compound; space group; system; method; remark; result
Ti₆IrBi; Pm-3, No. 200; +1% (001) biaxial strain; PET-OMat-S (machine-learned potential); -; "E_strained − E_unstrained 2.506 meV atom⁻¹; mean in-plane stress σ∥ (positive = tensile) 2.244 GPa"
15R-ZnS; -; +1.2% strain applied along the [11-20] axis; Stillinger-Weber (force field); -; "E_strained − E_unstrained 0.503 meV atom⁻¹; σ (uniaxial, tension positive) 0.702 GPa"
KLaS2; R-3m; +3% uniaxial strain along [1-100], other dimensions held; PET-OMat-S (machine-learned potential); -; "E_strained − E_unstrained 6.124 meV atom⁻¹; σ (uniaxial, tension positive) 2.189 GPa"
MgCd5S6; Cm; -3.6% biaxial strain in the (010) plane; PET-MAD-S 1.6+D3(BJ) (machine-learned potential); -; "E_strained − E_unstrained 15.86 meV atom⁻¹; mean in-plane stress σ∥ (positive = tensile) -2.817 GPa"
KMg₄SbBi₂; P4/mmm, No. 123; uniaxially strained by +2.4% along [001], zero transverse strain; PBEsol; -; "E_strained − E_unstrained 1.931 meV atom⁻¹; σ (uniaxial, tension positive) 0.804 GPa"
MnFe2Si; Fm-3m; +1.5% uniaxial strain along [001], other dimensions held; r2SCAN; doubtful; "E_strained − E_unstrained 36.61 meV atom⁻¹; σ (uniaxial, tension positive) -2.150 GPa"
Sc₄La₃BiO₁₂; P1, No. 1; +2% (001) biaxial strain; r2SCAN; -; "E_strained − E_unstrained 7.532 meV atom⁻¹; mean in-plane stress σ∥ (positive = tensile) 4.346 GPa"
Ta₂O₅; Pmmn, No. 59; -1.6% (100) biaxial strain; r2SCAN; -; "E_strained − E_unstrained 9.102 meV atom⁻¹; mean in-plane stress σ∥ (positive = tensile) -7.134 GPa"
CdSn₂Se₂Te; P3m1, No. 156; -1.5% (0001) biaxial strain; PET-MAD-S 1.6 (machine-learned potential); -; "E_strained − E_unstrained 2.883 meV atom⁻¹; mean in-plane stress σ∥ (positive = tensile) -1.116 GPa"
Ga₂AlN₂P; Imm2, No. 44; (100) biaxial strain, ε∥ = +1.5%, ε⊥ = 0; PBEsol; -; "E_strained − E_unstrained 6.459 meV atom⁻¹; mean in-plane stress σ∥ (positive = tensile) 5.017 GPa"
K₂CaH₃F; Immm, No. 71; +1% (001) biaxial strain; LDA; -; "E_strained − E_unstrained 0.860 meV atom⁻¹; mean in-plane stress σ∥ (positive = tensile) 0.766 GPa"
Ac₂YTl₃Te₆; C2/m, No. 12; (010) biaxial strain, ε∥ = +2%, ε⊥ = 0; MACE-MPA-0 (machine-learned potential); -; "E_strained − E_unstrained 6.261 meV atom⁻¹; mean in-plane stress σ∥ (positive = tensile) 1.228 GPa"
ordered CdS₀.₂₅Se₀.₅Te₀.₂₅; R3m, No. 160; -2% (10-10) biaxial strain; LDA; -; "E_strained − E_unstrained 5.252 meV atom⁻¹; mean in-plane stress σ∥ (positive = tensile) -1.502 GPa"
ordered AlP₀.₂₅As₀.₂₅Sb₀.₅; R3m, No. 160; strained +2.4% in shear between [1-100] and [11-20]; r2SCAN; -; "E_strained − E_unstrained 1.901 meV atom⁻¹; shear stress 0.998 GPa"
In₄Al₂PSb₅; P3m1, No. 156; (0001) biaxial strain, ε∥ = +3%, ε⊥ = 0; r²SCAN+SOC; -; "E_strained − E_unstrained 19.44 meV atom⁻¹; mean in-plane stress σ∥ (positive = tensile) 3.073 GPa"
ZrSnPtS₆; P3m1, No. 156; strained +2.25% in shear between [1-100] and [0001]; rev-vdW-DF2; -; "E_strained − E_unstrained 0.427 meV atom⁻¹; shear stress 0.273 GPa"
MgCd4Te5; R3m; +2.25% uniaxial strain along [1-100]; SG4; -; "E_strained − E_unstrained 1.902 meV atom⁻¹; σ (uniaxial, tension positive) 0.855 GPa"
ordered Mg₀.₂₅Hg₀.₂₅Zn₀.₅Se; P-4m2, No. 115; (001) biaxial strain, ε∥ = -4.5%, ε⊥ = 0; PET-OMat-S (machine-learned potential); -; "E_strained − E_unstrained 38.73 meV atom⁻¹; mean in-plane stress σ∥ (positive = tensile) -5.825 GPa"
NbCr₂C₂; R-3m, No. 166; uniaxially strained by +1.5% along [1-100], zero transverse strain; SevenNet-l3i5 (machine-learned potential); -; "E_strained − E_unstrained 2.576 meV atom⁻¹; σ (uniaxial, tension positive) 5.113 GPa"
BeCd₃S₂Se₂; R3m, No. 160; -0.5% (10-10) biaxial strain; r²SCAN+rVV10; -; "E_strained − E_unstrained 0.340 meV atom⁻¹; mean in-plane stress σ∥ (positive = tensile) -0.458 GPa"
VFe₄AlSi₂; R-3m, No. 166; -1.5% (10-10) biaxial strain; PBEsol; -; "E_strained − E_unstrained 8.137 meV atom⁻¹; mean in-plane stress σ∥ (positive = tensile) -8.379 GPa"
ordered Mg₀.₄Zn₀.₆S₀.₈Te₀.₂; R3m, No. 160; (0001) biaxial strain, ε∥ = +1.5%, ε⊥ = 0; PBEsol; -; "E_strained − E_unstrained 4.192 meV atom⁻¹; mean in-plane stress σ∥ (positive = tensile) 1.951 GPa"
wolframite-type GaTaO₄; P2/c, No. 13; +1% strain applied along the [100] axis; r2SCAN; -; "E_strained − E_unstrained 0.691 meV atom⁻¹; σ (uniaxial, tension positive) 2.104 GPa"
ordered In₂Se₂.₅S₀.₅; Cm, No. 8; +2.4% strain applied along the [010] axis; LDA; -; "E_strained − E_unstrained 3.268 meV atom⁻¹; σ (uniaxial, tension positive) 1.808 GPa"